Computed values

cubic Ag3TaSe4 (space group P-43m) by DD-RSH-CAM with spin-orbit coupling => theoretical minimum direct energy gap less the fundamental gap with the dielectric-dependent range-separated hybrid DD-RSH-CAM 0.48 eV
Hg8Zn3MnTe12 (space group P1), (011) surface by r²SCAN+rVV10 => E_surf 0.3 J/m2
tetragonal SrRuGe (space group P4/nmm) by r²SCAN+rVV10 => average volume per atom 23 Å3/atom
monoclinic La2GaN3 (space group C2/c), (010) slab by band alignment in G0W0 (on r²SCAN's bands) (remark: about 1.5 eV less on a face of like energy) => G0W0 driving force for photocatalytic hydrogen evolution at pH 7 3.65 eV
Rh7Bi4S4 (space group C2/m) by DFT-r2SCAN => shear modulus 33 GPa, Young's modulus (Y) 90 GPa
Tb3CuGeSe7 (space group P63) by DFT-HSE06 => average volume per atom 23 Å3/atom
matlockite-type strontium fluorochloride by r²SCAN+rVV10 => E_form -3.7 eV/atom
wurtzite-derived Zn2PN3 by evGW0 from r²SCAN => smallest direct gap from eigenvalue self-consistent GW0 5.55 eV
hexagonal BaAl(BO3)F2 (BABF) (space group P-62c) by DFT-r2SCAN => E_form -3.5 eV/atom
Mg2Pb2As3P (space group C2) by DFT-HSE06 => theoretical E_gap 0.6 eV
tetragonal Ag2MgGeTe4 (space group I-4) by G0W0@r²SCAN (with r²SCAN's spin-orbit coupling added) => theoretical direct bandgap E_g,dir (G0W0 with SOC) 1.03 eV, theoretical minimum direct gap minus fundamental gap from G0W0 with spin-orbit coupling 0.00 eV
hexagonal ZrO (space group P-62m) by DFT-PBEsol => total magnetic moment per atom 0.0 μ_B/atom
cubic Ni2GeO4 (nickel germanate) (space group Fd-3m) by r²SCAN+U, with HSE06's ε∞ => static ε_r 9
monoclinic FeO (iron(II) oxide) (space group C2/c) by DFT-HSE06 => total magnetic moment per atom 0.0 μ_B/atom
tetragonal Ag2ZnGeTe4 (space group I-4) by the study of doping limits (r²SCAN, against HSE06's band edges) => n-type doping limit below the conduction band minimum 0.209 eV, p-type Fermi level limit above E_v -0.13 eV
orthorhombic Sr2MnGaO5 (space group Ima2) by DFT-r2SCAN => density ρ 5.27 g/cc, energy above the lowest-energy combination of other phases 2 meV atom⁻¹, cohesive energy (E_coh) 5.25 eV/atom
orthorhombic Ti3ZnN (space group Cmcm), (001) slab, sites: 1 by RPA, on RPBE's structures => adsorption energy of CO in the random phase approximation -2.29 eV
Sc11Nb3O24 (space group P1) by DFT-r2SCAN => density ρ 4.45 g/cc, energy above the lowest-energy combination of other phases 8 meV atom⁻¹, cohesive energy (E_coh) 7.08 eV/atom
Tl2Pt2O7 pyrochlore, (110) slab by band alignment in G0W0 (on r²SCAN's bands) => IP (G0W0, most stable surface) 6.81 eV, G0W0 electron affinity 5.11 eV
rhombohedral Bi2MgSnO6 (space group R3) by DFT-r2SCAN => E_form -1.8 eV/atom
orthorhombic ErCu6Al6 (space group Immm) by DFT-r2SCAN => average formation energy E_f for a vacancy set 1.41 eV
AgHgO2 (space group C2/m) by DFT-r2SCAN => average volume per atom 15 Å3/atom
monoclinic Mg2Ge3O8 (space group C2/m) by DD-RSH-CAM with spin-orbit coupling => theoretical minimum direct energy gap less the fundamental gap with the dielectric-dependent range-separated hybrid DD-RSH-CAM 0.25 eV
orthorhombic AgInTeSe (space group I2_12_12_1) by QSGW with the vertex => QP energy gap at the vertex-corrected QSGW level 1.24 eV, minimum direct band gap from QSGW with vertex corrections 1.24 eV